DFT results

Task: estimate the HSE06-D3(BJ)//r2SCAN+rVV10 result for the reaction Mo(CO)5* + H2 → Mo(CO)5(H2) (which leaves the surface) on Mo(CO)₅* on a-TiO₂ (4.1 OH/nm², formed via Mo(CO)₆ → Mo(CO)₅* + CO) (1.46 nm² surface unit cell) (remark: not checked against measurements; one patch of a glass that a learned potential made).
Answer: E_a from the adsorbed state 0.73 eV, transition-state energy relative to the separated reactants 0.63 eV, ΔE, separated reactants → adsorbed products 0.09 eV, overall reaction energy, separated reactants to separated products 0.95 eV and gaseous product desorption energy 0.85 eV

Task: estimate the ωB97M-V//ωB97X-D3(BJ) result for anion dissociation (GeHFCl₂⁻ → GeHCl₂ + F⁻, gas phase) (remark: not checked against measurements).
Answer: energy of dissociation at 0 K 3.21 eV

Q: What does LAK on r2SCAN geometries give for an In atom (bonded to 5 O; 3.21 Å from the defect) at interstitial H (charge +1; as a hydroxyl; nearest metals In at 2.6 Å, In at 2.7 Å, In at 2.8 Å, Ga at 3.0 Å and In at 3.2 Å) in a-InGaZnO (In:Ga:Zn = 10:1:1) (remark: such values missed their lab check, which had only other elements; a learned potential made the glass)?
A: The QCC C_Q for In-115 is -136 MHz.

Task: estimate the harmonic transition-state theory on RPBE//rev-vdW-DF2 result for CH₃C(CH)C(CH)CH₃(a) → CH₃C(C)C(CH)CH₃(a) + H(a) on the Ru(101̄1) facet.
Answer: lg(k_fwd/s⁻¹) at 200 °C 11.0, lg(k_fwd/s⁻¹) at 300 °C 11.4, lg(k_fwd/s⁻¹) at 400 °C 11.7 and log10 of the reverse rate constant in s⁻¹ at 300 °C, per site at unit coverages 4.7

Q: What does one-shot HSE06 on r2SCAN+rVV10 orbitals and geometries give for a slab model of the antipolar orthorhombic Pbca Hf₀.₅Zr₀.₅O₂ (100) surface (free-standing, 3 cation layers) (indices in the a, b, c = 10.0, 5.2, 5.1 Å setting, Hf/Zr alternating plane by plane, adsorbate-free) (remark: not checked against measurements; it may have no barrier to the lower form; only metastable)?
A: The surface energy σ (mean of both faces) is 2.1 J/m² and the relative energy with the bulk monoclinic (P21/c) phase set to zero is 1220.7 meV per cation.

Q: What does harmonic transition-state theory on rev-vdW-DF2 give for PF₂O(a) → PF₂(a) + O(a) on the Rh(211) facet (remark: this method missed its lab check on barriers)?
A: The lg(k_fwd/s⁻¹) at 200 °C is 3.8, the lg(k_fwd/s⁻¹) at 300 °C is 5.4, the lg(k_fwd/s⁻¹) at 400 °C is 6.5 and the log10 of the reverse rate constant in s⁻¹ at 300 °C, per site at unit coverages is 7.6.

Task: estimate the PBEsol on rescaled r2SCAN geometries result for a free-standing (100) nanofilm (thickness 0.52 nm) of TaAs [I4₁md, no. 109] (at 300 K, for charge transport in the [010] direction in a slab of 3 atomic planes) (remark: not checked against measurements).
Answer: width-normalized ballistic conductance 3.21 G₀/nm, specific ballistic conductance G_b/A 0.485 ×10¹⁵ S/m², ratio of ballistic conductance per cross-sectional area to that of the bulk 12.0 and (σ/τ)/(σ/τ)_bulk at equal constant τ 5.77

Task: estimate the HSE result for a C dopant on an O site (C_O) in HfSiO₄ [I4₁/amd, no. 141].
Answer: closest carbon–oxygen distance, charge state +6 1.22 Å, off-center displacement of C (charge state +6) 1.96 Å, closest carbon–oxygen distance, charge state +4 1.13 Å, off-center displacement of C (charge state +4) 1.00 Å, closest carbon–silicon distance, charge state 0 1.78 Å and off-center displacement of C (charge state 0) 0.18 Å

Task: estimate the r²SCAN result for a Ga atom (bonded to 4 O; 3.65 Å from the defect) at interstitial H (charge -1; as H on metal; nearest metals Zn at 1.7 Å, Zn at 1.8 Å, Zn at 2.9 Å, In at 3.0 Å and Ga at 3.6 Å) in amorphous InGaZnO₄ with a low mass density of 5.24 g cm⁻³ (remark: not checked against measurements; a learned potential made the glass; usually not the lowest form at this charge; includes a lasting rearrangement of the glass; without the cell's charged background, about 0.2 eV higher per unit of positive charge; with the core hole its sign may differ).
Answer: initial-state ΔBE(Ga 1s) vs. the Ga mean in the defect-free film -0.11 eV and Ga 1s BE shift (initial state only, same atom, defective minus pristine) -0.07 eV

Task: estimate the r2SCAN+rVV10 result for a full inhibitor layer of butylphosphonic acid (bound by BuPO3H2 → PC4H10O3* + ½ H2) on bare Co(0001) (1.47 nm² cell, 5.4 molecules per nm²).
Answer: workfunction 3.54 eV

Q: What does transition-state theory on r2SCAN+rVV10 give for the reaction MoOCl4 → MoOCl3* + Cl* at a full inhibitor layer of 3-hexyne (bound by hexyne → C6H9* + ½ H2; 3.3 per nm²) on clean Mo(110) (in-plane cell area 1.54 nm², pressure of the gas 10 Pa) (remark: not checked against measurements; a product has no bond to the surface, and might desorb; the adsorbed precursor is ionized, so this holds only at about one per cell; the product can fall back, so it assumes a further step that takes 1 s; with estimated vibrations)?
A: The log10(r_net / s⁻¹) per site at 250 °C, competing reactions neglected is 4.2, the log10(r_net / s⁻¹) per site at 400 °C, competing reactions neglected is 2.5 and the log10(r_net / s⁻¹) per site at 550 °C, competing reactions neglected is -0.4.

Task: estimate the HSE06+rVV10 on r2SCAN+rVV10 geometries result for single Ni atom on a pristine 2D GaSe sheet, one monolayer thick and freestanding (remark: the same calculation in r2SCAN+rVV10 missed its lab check).
Answer: E_bind at the most favourable binding site, free-atom reference, positive when bound 3.13 eV and ΔE_TS for atom permeation, referenced to the gas-phase atom -1.64 eV

Q: What does PBEsol + Landauer transport give for molybdenum at a Σ5 coincidence-site-lattice symmetric tilt boundary in fcc Ir, (210) plane and [001] tilt axis (on Ir sites, solute coverage 6.05 atoms/nm²) (remark: the same calculation in r2SCAN missed its lab check on pure metals' clean boundaries; may not be converged)?
A: The change in specific resistance relative to the clean grain boundary is 0.49 fΩ m², the areal resistance is 0.938 fΩ m², the mean probability of electron backscattering at the interface is 65.9 % and the Landauer G/A is 0.7032 ×10¹⁵ S/m².

Q: What does ωB97M-V//ωB97X-D3(BJ) give for the gas-phase dissociative electron attachment e⁻ + HfCpCl3 → HfCl3⁻ + Cp (remark: not checked against measurements)?
A: The reaction threshold energy from thermochemistry at 0 K is 3.22 eV.

Task: estimate the r²SCAN result for Si on Ga's site next to interstitial H in wurtzite GaN [P63mc] (charge 0, Cs symmetry, local vibrational mode: the highest of 11, mainly a stretch of Si-H).
Answer: harmonic vibrational frequency 1764 cm^-1 and harmonic vibrational frequency of the deuterated defect (H → D) 1266 cm^-1

Task: estimate the HSE06 ΔSCF on r2SCAN+rVV10 geometries result for a C atom (in C4H12NSi; bonded to 2 H, N and C; one of 2 alike) of the adsorbed product of the step O-H* + SiH2(NEt2)2 → O-SiH2(NEt2)* + HNEt2 on non-crystalline SiO₂ carrying 4.1 OH per nm² of surface (surface concentration Γ = 0.69 nm⁻²) (remark: not checked against measurements; one small patch, and a learned potential made the glass; the surface is metastable, as it has a lower form; the product may have lower forms).
Answer: core-level C 1s binding-energy shift (relative to C bonded to 2 H, N and C in gaseous SiH2(NEt2)2) -0.04 eV